Simulation summary

r2SCAN meta-GGA run on diamond cubic Si (#227), substitutional Te adjacent to an O interstitial, charge 0, Cs symmetry, atom: the defect's O, with 2 Si as neighbours finished: Si–O–Si bond angle = 157 °